Simulation summary

Compound; Case; Theory; Remark; Hydrogen binding energy relative to the interstitial 5.8 Å inside Al₀.₂₅Ga₀.₇₅N, with the Fermi level at the valence band maximum of Al₀.₂₅Ga₀.₇₅N (positive if bound) [eV]; Dissociation energy to interstitial H 5.8 Å inside the Al₀.₂₅Ga₀.₇₅N, Fermi level at the middle of the Al₀.₂₅Ga₀.₇₅N band gap [eV]
Si on Ga's site with added H near the interface of Si3N4 on the polar faces of Al0.25Ga0.75N; 3.2 Å into the Al0.25Ga0.75N from interface 1, the metal face, (0001), of Al0.25Ga0.75N against Si3N4; HSE06 hybrid DFT; "one site in one model; the passivant doesn't stay bonded at the defect; not checked against measurements"; -0.58; -0.58